When rhombohedral ordered Mg0.5Hg0.5I (R-3m, no. 166) is calculated with optPBE-vdW, the hole mass (harmonic mean over directions) is 1.458 m_e.
We ran HSE06 on Zr incorporated on the Ti sublattice (ZrTi) in monoclinic Ti-Nb compound TiNb5 (C2/m, no. 12) (1 of 4 replaced) and found that its substitution energy is 0.26 eV.
We ran PBEsol on Hf incorporated on the Ti sublattice (HfTi) (site 2 of 2) in gamma-Ti3O5 (C2/c, no. 15) (1 of 12 replaced) and found that its substitution energy is -0.42 eV.
We ran PET-MAD-S 1.6 (machine-learned potential) on rhombohedral potassium sodium yttrium bromide KNa2YBr6 (R3, no. 146) and found that its bulk modulus is 16 GPa.
When the monoclinic indium tin iodide InSnI3 (110) surface (C2/m, no. 12) (4.3 Å thick layer) is calculated with r2SCAN, the surface energy is 0.09 J/m2.
When the orthorhombic MgCN2 (010) surface (Pnma, no. 62) (4.9 Å thick layer) is calculated with PBEsol, the calculated smallest direct gap is 3.263 eV.
When the orthorhombic Co-Cu compound Co3Cu4 (110) surface (Imm2, no. 44) (10.1 Å thick layer) is calculated with PET-OMat-S (machine-learned potential), the surface energy is 1.68 J/m2.
We ran PBEsol on Pb incorporated on the Si sublattice (PbSi) in monoclinic barium gold silicide BaAu3Si (P2_1/m, no. 11) (1 of 6 replaced) and found that its density of states within about 0.4 eV of the Fermi level is 0.365 states/eV per atom.
When the (0001) surface of MgGa2 (P63/mmc) (10.2 Å film) is calculated with HSE06, the work function is 4.45 eV.
When the (010) surface of ZrMo2B4 (Immm) (8.2 Å film) is calculated with PBEsol, the calculated band gap is 0.00 eV.
When Br substituting for B in Nb3B2 (P4/mbm) (1 in 12) is calculated with r2SCAN, the substitution energy is 4.25 eV.
When tetragonal Zr-Ti-Fe-Cu compound ZrTi2Fe2Cu (I4mm, no. 107) is calculated with LDA, the reflectance at 589 nm is 56.12 %, the refractive index at 589 nm is 3.774, the extinction coefficient at 589 nm is 3.407, the refractive index at 193 nm is 0.926 and the extinction coefficient at 193 nm is 2.314.
We ran PBEsol on orthorhombic vanadium titanium molybdenum oxide V2TiMoO8 (Cmm2, no. 35) and found that its density of states within about 0.4 eV of the Fermi level is 0.486 states/eV per atom, its spin polarisation near the Fermi level is 35.38 % and its largest spin moment on one atom is 1.033 μB.
We ran LDA on TiZr2TaSe8 (P2/m) and found that its calculated band gap is 0.00 eV.
We ran optPBE-vdW on the (010) surface of CsK2Cl3 (Immm) (13.1 Å film) (remark: doubtful: it includes the strain energy of another functional's geometry) and found that its surface energy is 0.18 J/m2.
When Li incorporated on the In sublattice (LiIn) in antiperovskite InSc3N (Pm-3m, no. 221) (1 of 8 replaced) is calculated with WC (remark: doubtful: it includes the strain energy of another functional's geometry), the substitution energy is 2.45 eV.
When orthorhombic ordered InP0.2As0.4Sb0.4 (Imm2, no. 44) is calculated with r²SCAN+SOC (remark: doubtful: it includes the strain energy of another functional's geometry), the energy of formation is -0.31 eV/atom.
When Cd4SSe2Te (I-42m) is calculated with Stillinger-Weber (force field), the lowest optical phonon at the zone centre (negative if imaginary) is 93.03 cm⁻¹.
When V substituting for As (3-fold site) in As2Se3 (C2/m) (1 in 12) is calculated with SOGGA, the net spin moment of the cell is 2 μB and the largest spin moment on one atom is 1.860 μB.
We ran BEEF-vdW on a neutral Hf vacancy (VHf) (next to 4 C and 2 N) in monoclinic Hf5C4N (C2/m, no. 12) (periodic cell with 30 atoms) and found that its density of states within about 0.4 eV of the Fermi level is 0.228 states/eV per atom.
We ran r²SCAN+rVV10 on an atomically thin sheet of monoclinic niobium chromium sulfide NbCrS5 (P2_1/m, no. 11) (1 monolayer) and found that its density of states within about 0.2 eV of the Fermi level is 0.292 states/eV per atom, its spin polarisation near the Fermi level is 60.64 % and its largest spin moment on one atom is 2.647 μB.
We ran PET-OMAD-S (machine-learned potential) on orthorhombic HfGe6C7 (Imm2, no. 44) and found that its elastic Debye temperature is 545.0 K.
When a neutral V vacancy (site 4 of 5) in V5O12 (P1) (34-atom cell) is calculated with PBEsol (remark: doubtful: the cell, or its vacuum, may be too small for this result), the net spin moment of the cell is 3 μB and the largest spin moment on one atom is 1.682 μB.
When the tetragonal Al2BP2As (100) surface (I-4m2, no. 119) (3.6 Å thick layer) is calculated with PBEsol+D3, the electron affinity is 3.59 eV.